DFT results

* zircon (ZrSiO4), V_{Zr}, charge +1, spin 1/2, about C1 symmetry, nucleus: Zr with 8 O at 2.09 to 2.30 Å, 4.21 Å from the atom with the most spin: PBEsol on HSE06 geometries (remark: the state is in doubt; the isotropic part lacks core polarization) b(⁹¹Zr) (axial hf coupling, A∥ = a + 2b) -0.19 MHz
* the gas-phase ion-pair formation e⁻ + Ni(C2H4)(CO) → Ni(C2H4)⁻ + CO⁺ + e⁻: ωB97M-V//ωB97X-D3(BJ) (remark: not checked against measurements; the double hybrid and the other functionals disagree) thermochemical threshold at 0 K 15.89 eV
* aqueous [Cd(C6H4O2)(H2O)3], square pyramidal, singlet, ligand bound by 2 phenolic O; ligand, in any protonation state: catecholate: B3LYP-D4/C-PCM with 12 explicit outer waters mean bond length from Cd to the ligand's phenolic O 2.240 Å, mean Cd–O(aqua) distance 2.306 Å, number of hydrogen bonds accepted from the solute by outer-shell water molecules 6, number of hydrogen bonds accepted from outer-sphere water molecules 6
* gas-phase dissociative ionization e⁻ + GaMe(AsH3) → Ga(AsH3) + CH3⁺ + 2 e⁻: PBE0-D3(BJ)//ωB97X-D3(BJ) (remark: not checked against measurements) thermochemical threshold at 0 K 12.48 eV
* cyclo[C(CC)CCC(CH3)(O)CHCH]* → CH3C(O)CHCHC(CC)CC* on Ru(10-11): harmonic transition-state theory on optB88-vdW//rev-vdW-DF2 (remark: the same calculation in rev-vdW-DF2 missed its lab check on barriers) 200 °C forward rate constant, log10(k/s⁻¹) 4.5, 300 °C forward rate constant, log10(k/s⁻¹) 6.1, 400 °C forward rate constant, log10(k/s⁻¹) 7.2, log10 kb(300 °C) in s⁻¹, backward reaction 3.0
* an O vacancy with added H near the interface of amorphous Al2O3 on amorphous InGa3Zn2O8, 1.2 Å into the amorphous Al2O3 from interface 1: r²SCAN (remark: one site in one model; shallow levels aren't counted; the passivant doesn't stay bonded at the defect; includes a wider rearrangement of the stack; its depth differs with its charge) lowest-formation-energy charge state across the whole amorphous InGa3Zn2O8 band gap 3 e
* the gas-phase dissociation SiF(OSiH3)⁻ → SiF⁻ + SiH3O: ωB97M-V//ωB97X-D3(BJ) (remark: not checked against measurements) dissociation energy D_0 5.12 eV
* amorphous HfO2 on monolayer MoS2, O atom (bonded to 2 Hf at 1.89 to 2.07 Å with an angle of 144°; 0.0 Å from the defect's centre; 2.0 Å into the amorphous HfO2 from the interface) at an O dangling bond (backed by one Hf) (charge -1; 2.0 Å into the amorphous HfO2 from the interface) in a stack: r²SCAN ΔSCF on HSE06+D3(BJ) geometries (remark: atoms' shifts narrowly missed their lab check; one small model of the interface) EB − ⟨EB⟩ for O 1s (average taken inside the amorphous HfO2 without the defect) -1.39 eV